Calculated properties

We ran r2SCANh on AgIn₇V₇O₂₈(ClO₄) (P1) and found that its theoretical band gap is 2.99 eV. We ran HSE06 on Mg₂GaGe₂P₅ (C222₁) and found that its theoretical band gap is 2.08 eV. We ran r2SCAN on SnGeF8 (C2/m) and found that its theoretical band gap is 4.95 eV. When Lu₂Co₃O₇ (lutetium cobalt oxide) (Pnnm) is calculated with HSE06, the theoretical band gap is 1.09 eV. When MgIn₂SiAs₄ (I-42m) is calculated with G0W0 with spin-orbit coupling, the theoretical band gap is 1.46 eV. We ran r2SCAN on Ti₂PdSn intermetallic (I4/mmm) and found that its theoretical band gap is 0.00 eV. When Zr₂TiO₆ (zirconium titanium oxide) (P4₂/mnm) is calculated with an optimally tuned hybrid with spin-orbit coupling, the theoretical band gap is 4.58 eV. When Mg₅TeSe₃S (Cm) is calculated with HSE06+D3, the theoretical band gap is 1.80 eV. We ran r2SCAN+rVV10 on Ti(SO₄)(SeO₃) (P-3) and found that its theoretical band gap is 2.82 eV. We ran r2SCAN+rVV10 on Li5MgSbSe2 (Imm2) and found that its theoretical band gap is 1.84 eV. When KIrTe₂ (potassium iridium telluride) (R-3m) is calculated with HSE06, the theoretical band gap is 1.58 eV. When Ag₁₅CuB₁₆O₃₂ (P1) is calculated with r2SCANh, the theoretical band gap is 2.40 eV. When Cs₂Zn₃S₄ (cesium zinc sulfide) (Ibam) is calculated with DD-RSH-CAM with spin-orbit coupling, the theoretical band gap is 4.91 eV. We ran evGW0 on AlN (F-43m) and found that its theoretical band gap is 5.50 eV. In experiments on it, the band gap is 5.34 eV (zinc blende, indirect). When NbBO₄ (I4₁/amd) is calculated with HSE06, the theoretical band gap is 4.29 eV. We ran HSE06 on NaAgAl₂(CO₃)₂(OH)₄ (C2/m) and found that its theoretical band gap is 5.09 eV.